Computed values

Calculations on isolated Mn(ads) on biaxially strained W(110) (ε = −1.5%, compressive) with DFT-PBEsol (remark: the same calculation in r2SCAN+rVV10 missed its lab check on metal adatoms) yield an adatom adsorption energy, E_ads = E(slab+atom) − E(slab) − E(atom) of -3.931 eV. With rev-vdW-DF2, we obtain for the reaction HF* → F* + H* on Rh(111) precovered with 11.9 F per nm² (1.01 nm² cell) (remark: not checked against measurements; an adsorbed state may be short-lived) a ΔE_rxn (species adsorbed separately) of 2.32 eV. With DFT-r2SCAN, we obtain for Mg at the Hf position (Mg_{Hf}) in hafnium dioxide in Pca21, no. 29 (net spin 1 μB at charge -1 and 0 μB at charge -2) (remark: one charge is never the lowest (negative U); this method missed its lab check) a (1−/2−) double acceptor level above the valence band of 0.44 eV and a (1−/2−) double acceptor level below the conduction band of 4.50 eV. With RPBE//rev-vdW-DF2, we obtain for the surface reaction CH3N* → CH2N* + H* over η2-CuAl(001) (Al/Cu termination, b < c < a setting) (remark: not checked against measurements) a ΔE_rxn (species adsorbed separately) of 0.18 eV. Calculations on subsurface interstitial H under the Ru(10-10) surface (the most weakly bound atom of an adsorbed layer of 14.4 H atoms/nm² (10 per cell), with the others left on the surface, most stable site 2.15 to 4.3 Å deep) with rev-vdW-DF2 (remark: this method missed its lab check on pure metals) yield a ΔE vs. H(ads) of 0.73 eV. With ωB97M-V/SMD//B3LYP-D4, we obtain for Si–O bond cleavage in SiF3-OH by H3PO4 with H3O⁺ in aqueous solution (3 further explicit waters, etchant at 1 mol/L, its parts already together, associative path) (remark: this method missed its lab check) a free energy of the pre-reaction complex with respect to the isolated reactants at 25 °C of 29.8 kJ mol⁻¹, a free energy of the Si–O bond-forming transition state TS1 relative to the isolated reactants at 25 °C of 36.7 kJ mol⁻¹, a Gibbs free energy at 25 °C of adduct intermediate Int1 referenced to the infinitely separated reactants of 13.7 kJ mol⁻¹, a ΔG of TS2 vs. separated reactants (H transfer, 25 °C) of 42.6 kJ mol⁻¹, a Gibbs energy ΔG of the 2nd intermediate (addition complex) relative to the infinitely separated reactants at 25 °C of 28.6 kJ mol⁻¹ and a Gibbs free energy of TS3 (Si-O bond cleavage and H transfer) relative to the separated reactants at 25 °C of 58.3 kJ mol⁻¹. Calculations on Na at the Ta position (Na_{Ta}) in tantalum diboride in P6/mmm, no. 191 with DFT-r2SCAN yield a Na Bader charge of 0.79 e, a μ(Na) of 0 Bohr magnetons, a trace of the relaxation volume tensor of 0.5 Å3, a minimum Na-B distance of 2.43 Å and a minimum Na-Ta distance of 3.09 Å. With DFT-r2SCAN, we obtain for interstitial H at the interfaces of SiO2 on both polar surfaces of Al0.25Ga0.75N (3.6 Å into the amorphous SiO2 from interface 2, the N face, (000-1), of Al0.25Ga0.75N against SiO2, bonded to 1 O at charge +1, bonded to 1 Ga at charge -1, Fermi level at the VBM of Al0.25Ga0.75N, against H2 molecules) (remark: one site in one model; not checked against measurements) an E_form(q = +1) of -2.34 eV. Calculations on the Zr–vacancy complex (Zr_{Y}–Vac_{Y}) in cubic yttrium(III) oxide (charge -2, on the Y site with 6 O at 2.28 Å and the Y site with 6 O at 2.25 to 2.33 Å, atom: O with 3 Y at 2.13 to 2.24 Å, 2.6 Å from the defect) with PBEsol ΔSCF on r2SCAN geometries (remark: such values missed their lab check) yield an O 1s XPS chemical shift relative to the defect-free host of -1.22 eV. Calculations on O at the Σ11 (113)[1-10] symmetric tilt grain boundary in fcc Ag (one solute atom per 0.70 nm²) with DFT-PBEsol (remark: the same calculation in r2SCAN missed its lab check) yield a minimum segregation energy over all sites, relative to an interstitial site in bulk Ag (negative if bound) of -0.63 eV. Calculations on Si–Si bond rupture in aqueous medium with NH2O⁻ as the etching species (silicon represented by the cluster SiH(SiH3)F–SiH3) (3 further explicit waters, etchant at 1 mol/L, associative path) with r2SCAN-D4/SMD//B3LYP-D4 (remark: this method missed its lab check; no saddle was found, so a constrained structure stands in for it) yield a free energy of the Si–O bond-forming transition state TS1 relative to the isolated reactants at 25 °C of 28.1 kJ mol⁻¹ and a free energy of the second transition state (Si–Si bond breaking) with respect to the isolated reactants at 25 °C of 21.0 kJ mol⁻¹. With HSE06 ΔSCF on r2SCAN geometries, we obtain for the N–Ti complex (N_{C}–Ti_{Si}) in 4H-silicon carbide in P63mc, no. 186 (4H polytype, charge +1, on the C site with 4 Si at 1.88 to 1.90 Å and the Si site with 4 C at 1.88 to 1.89 Å, atom: C with 3 Si at 1.87 to 1.88 Å and 1 Ti at 1.98 Å, 2.0 Å from the defect) (remark: such values missed their lab check) a C 1s XPS chemical shift vs. the equivalent site in the defect-free crystal of 0.04 eV and a C 1s XPS chemical shift vs. the mean of all carbon sites in the defect-free crystal of 0.01 eV. With DFT-r2SCAN, we obtain for an In atom (bonded to 5 O; to 6 O without the defect; 2.69 Å from the defect) at interstitial H (charge -1; as H on metal; nearest metals In at 1.7 Å, In at 2.7 Å, In at 2.9 Å, In at 3.3 Å and In at 3.4 Å) in amorphous In-Ga-O with In:Ga = 2:1 (remark: such values missed their lab check, which had only other elements; a learned potential made the glass; usually not the lowest form at this charge; includes a lasting rearrangement of the glass) a nuclear quadrupole interaction constant C_Q(¹¹⁵In) of -195 MHz and a quadrupolar asymmetry parameter η_Q of 0.76. Calculations on migration of the N interstitial in Ti2AlC in P63/mmc, no. 194 (at the highest saddle for diffusion within the (001) plane, N next to 1 Al and 2 Ti) with DFT-r2SCAN (remark: rough, from a coarse k-mesh) yield a trace of the relaxation volume tensor of 3.5 Å3. With DFT-PBEsol, we obtain for interstitial N at the dislocation whose line lies at 60° to its 1/2⟨110⟩ Burgers vector in platinum in Fm-3m, no. 225 (Burgers vector 1/2⟨110⟩, line along ⟨110⟩, glide plane (111), one defect per 8.3 Å of line) a nearest-neighbor distance of N in the bulk of 1.91 Å and a Lowdin charge of N, bulk of -0.60 e. With harmonic transition-state theory on RPBE//rev-vdW-DF2, we obtain for the reaction Hf(N(CH3)2)* → Hf(CH3NCH2)* + H* on Si-terminated HfSi(210) (axes b < c < a) (remark: the barrier may be too low, as DFT didn't follow the whole path) a decadic logarithm of the forward rate coefficient in s⁻¹ at 200 °C of 8.9, a decadic logarithm of the forward rate coefficient in s⁻¹ at 300 °C of 9.8, a decadic logarithm of the forward rate coefficient in s⁻¹ at 400 °C of 10.5 and a log10 of the backward rate constant in site⁻¹ s⁻¹ at 300 °C and unit coverages of 8.4. With LAK on r2SCAN geometries, we obtain for a Ga atom (bonded to 4 O at 1.83 to 1.87 Å) in amorphous Ga-Zn-O with Ga:Zn = 1:1 (defect-free, quenched sample 8) (remark: such values missed their lab check; a learned potential made the glass) a nuclear quadrupole coupling constant C_Q of ⁷¹Ga of 19.5 MHz. Calculations on a suspended (0001)-oriented film, 1.19 nm in thickness, of cobalt in P63/mmc, no. 194 (6 atomic layers, with 9.6 H atoms/nm² adsorbed in an ordered layer on the top face, 300 K, current along [11-20]) with DFT-PBEsol (remark: not checked against measurements; for the clean film: a lower magnetic state may have been missed) yield a ballistic conductance relative to the clean film along the same crystal direction of 0.823. With transition-state theory with Eckart tunneling on r2SCAN-D4//ωB97X-D3(BJ), we obtain for the gas-phase abstraction Rh(EtCp)(cod) + OH → Rh(cyclo[CH2CH2CHCHCH2CHCHCH])(EtCp) + H2O (cod: 1,5-cyclooctadiene) (remark: not checked against measurements) a log₁₀ of the second-order rate constant (cm³ molecule⁻¹ s⁻¹) in the infinite-pressure limit at 100 °C of -10.4, a log₁₀ of the second-order rate constant (cm³ molecule⁻¹ s⁻¹) in the infinite-pressure limit at 200 °C of -10.9, a log₁₀ of the second-order rate constant (cm³ molecule⁻¹ s⁻¹) in the infinite-pressure limit at 300 °C of -11.2 and a log₁₀ of the second-order rate constant (cm³ molecule⁻¹ s⁻¹) in the infinite-pressure limit at 400 °C of -11.4. With optB88-vdW//rev-vdW-DF2, we obtain for SiHCl3* → SiHCl2* + Cl* on TaSi2(10-12), Si-terminated, 7.9 CH3 nm⁻² precoverage (1.53 nm² cell) (remark: the same calculation in rev-vdW-DF2 missed its lab check on clean surfaces' barriers; the layer has a lower arrangement that the search missed; the barrier may be too high, as the path starts above the reactants' lowest state; the surface itself rearranges; the layer rearranges into a higher form than its reference, and a lower one may exist; the barrier may be too low, as DFT didn't follow the whole path) an apparent activation barrier, referenced to the gas-phase reactant of 1.32 eV. Calculations on the transition state of the gas-phase protolysis Pt(MeCp)(CH3)Cl2 + HCl → Pt(MeCp)Cl3 + CH4 (singlet path, step 1 of 2) with ωB97X-D3(BJ) yield a hydrogen–carbon distance for the bond that the reaction forms of 1.23 Å and a bond order (Mayer) of the H–C bond formed on going from reactants to products of 0.56. Calculations on Rh at the Hf position (Rh_{Hf}) in ordered Hf0.5Zr0.5O2 in Pc, no. 7 (net spin 1 μB at charge -2 and 0 μB at charge -3, in a metastable form at charge -3) with HISS (remark: a lower electronic state was found; such values missed their lab check) yield a vertical absorption energy for exciting an electron from the defect at charge -3 to the conduction band of 2.41 eV. With PBE0-D3(BJ)/SMD//B3LYP-D4, we obtain for the cleavage of the Sn–O bond by aqueous HF2⁻ in the Sn(OH)3-OSn(OH)3 cluster model of SnO2 (no further explicit waters, etchant at 1 mol/L, a path on which the metal first binds the new group) (remark: this method missed its lab check; the change with temperature is unreliable; the metal has fewer neighbors than in many solids, so may react far more easily than its film; the metal may hold too few waters; with so few waters the barrier may be far off; ωB97M-V's barriers on metals are below measured ones; forms with a further bridge, which can be much lower, were left out) a common logarithm of the transition-state theory (TST) rate per bond per second in 1 molar etchant at 80 °C of 6.2. Calculations on a single Ti adatom on bare rutile TiO2(110) (unreacted with the surface) with rev-vdW-DF2 (remark: the same calculation in r2SCAN+rVV10 missed its lab check; the intact adatom is only metastable; depends on the slab's thickness) yield an energy released on adsorbing a free atom from vacuum (positive if exothermic) of 5.77 eV. With rev-vdW-DF2, we obtain for the band of the C-C stretch of CH bonded to two C and Ru (the lower in wavenumber of 2 such; one mode per cell) at the reacting site after the step RuCp2 → Ru(C5H5)* + C5H5* on uncovered (111) face of copper (0.9 nm² cell) (remark: such values missed their lab check in r2SCAN+rVV10; the product may have lower forms) a harmonic frequency of 1094 cm⁻¹. With LAK on r2SCAN geometries, we obtain for an O atom (bonded to 1 In and 3 Zn; 3.94 Å from the defect) at interstitial H (charge -1; as a hydroxyl; nearest metals Zn at 2.5 Å, Zn at 2.6 Å, Zn at 2.7 Å, Zn at 2.7 Å and Zn at 2.8 Å) in amorphous In-Zn-O with In:Zn = 1:3 (remark: such values missed their lab check; a learned potential made the glass; it may ionize in a larger cell; metals trap two of the electrons, and in HSE06 such forms are almost never as stable as charge +1; includes a lasting rearrangement of the glass) a C_Q (e²qQ/h) of ¹⁷O of -1.37 MHz. With DFT-r2SCAN, we obtain for the O atom (of those within 4 Å) whose 1s level changes most at interstitial H (charge -1) in non-crystalline In–Ga–Zn oxide with [In]:[Ga]:[Zn] = 4:2:3 (remark: such values missed their lab check; a learned potential made the glass; some sites include a lasting rearrangement of the glass; most sites probably have a lower form) an average absolute ¹⁷O quadrupole coupling constant C_Q for 24 sites of 3.48 MHz, a minimum magnitude of the ¹⁷O quadrupolar coupling constant C_Q over 24 sites of 1.35 MHz, an unsigned ¹⁷O QCC (C_Q), max. over 24 sites of 5.67 MHz and a 1σ scatter of absolute ¹⁷O C_Q values over 24 sites of 1.28 MHz. Calculations on Os on Zr's site in monoclinic ZrO2 in P21/c (charge +2, spin 1, about C1 symmetry, nucleus: O with 1 Os at 2.09 Å, 3 Zr at 2.23 to 2.34 Å and 2 O at 2.38 to 2.39 Å, 2.09 Å from the atom with the most spin) with DFT-HSE06 yield an a_iso(¹⁷O) of 1.12 MHz, an anisotropic part b of the ¹⁷O hyperfine interaction (A∥ = a_iso + 2b) of 3.60 MHz, an eQV_zz/h at the ¹⁷O nucleus of -6.50 MHz, an electric field gradient asymmetry parameter of 0.12, a site spin magnetisation (Voronoi-cell integration) of 0.002 electrons and a l = 1 component of the spin population in the atom's PAW sphere of -0.011 electrons. Calculations on the reaction CoCp(CO)2* → Co(cyclo[CCHCHCHCH])(CO)2* + H* on Co/Si-terminated CoSi(100) precovered with 6.4 Cl per nm² (1.56 nm² cell) with harmonic transition-state theory on optB88-vdW//rev-vdW-DF2 (remark: the same calculation in rev-vdW-DF2 missed its lab check on clean surfaces' barriers; any barrier to entering the layer is left out; may be too fast, as any rise to the separated fragments isn't counted) yield a base-10 logarithm of the reaction probability per incident gas molecule at 300 °C, if not blocked by the layer of -1.4. Calculations on the reaction Zr* + 4 F* + SiI4(g) → Zr vacancy + ZrF3I(g) + SiFI3(g) at a top Zr atom (originally bonded to 6 F) on non-crystalline ZrF4 (1.39 nm² cell) with r2SCAN+rVV10 (remark: this method missed its lab check on which materials etch; one site of one small amorphous model) yield a ΔE_rxn per atom removed (overall reaction) of 2.71 eV. With PBEsol on HSE06 geometries, we obtain for the F–Ga complex (F_{O}–Ga_{Al}) in alpha-aluminium oxide (charge 0, spin 1/2, about C1 symmetry, nucleus: F with 3 Al at 1.80 to 2.10 Å, part of the defect, 2.29 Å from the atom with the most spin) (remark: this charge is never the stable one; in a test radical the isotropic part was over 25% off the all-electron value) an a_iso(¹⁹F) of 1255 MHz and an axial component b of the fluorine-19 hyperfine interaction (A∥ = a_iso + 2b) of 96.9 MHz. With HSE06 on r2SCAN+rVV10 geometries, we obtain for Hf on the Zn site at the 180° domain boundary on the (21-30) plane in wurtzite ZnO (an IDB* with a kink every 2½ cells, whose step moves those kinks, charge +2, one defect per 89 Å² of wall) (remark: not checked against measurements) an intrinsic domain-wall motion barrier (no defect) for the same wall area of 0.486 eV.